Computed values

In3AlN4 in Cm; GW (G0W0 from HSE06); calculated band gap Eg 1.8 eV